Simulation summary

crystal	symmetry	case	method	result
MoMnFeAl	#99	copper replacing manganese, sublattice concentration 1/8	LDA	density of states within about 0.4 eV of the Fermi energy 0.705 states/eV per atom
BaCoGa4	#51	gold replacing cobalt, sublattice concentration 1/4	LDA	density of states within about 0.4 eV of the Fermi energy 0.412 states/eV per atom
Cu4Ag3In3Sn2	Cm	-	BEEF-vdW	density of states within about 0.4 eV of the Fermi energy 0.360 states/eV per atom
VS2	#136	-	LDA	density of states within about 0.4 eV of the Fermi energy 0.817 states/eV per atom
PtTe	#166	selenium replacing platinum, sublattice concentration 1/14	r²SCAN	density of states within about 0.4 eV of the Fermi energy 0.443 states/eV per atom
Zr2Si	P31m	Sn substituting for Si (site 1 of 2), 1 in 9	mBEEF	density of states within about 0.4 eV of the Fermi energy 0.755 states/eV per atom
Mn5Fe7Pd2Ni2	#6	neutral manganese antisite on the palladium site (next to 10 Fe and 2 Mn), supercell of 32 atoms	r²SCAN	density of states within about 0.4 eV of the Fermi energy 0.782 states/eV per atom; spin polarization near the Fermi level -46.55 %; net spin magnetization integrated over the cell 80.53 μ_B; largest on-site spin moment 3.508 μ_B
TiTa2B4	#71	tungsten replacing tantalum, sublattice concentration 1/10	HISS	density of states within about 0.4 eV of the Fermi energy 0.166 states/eV per atom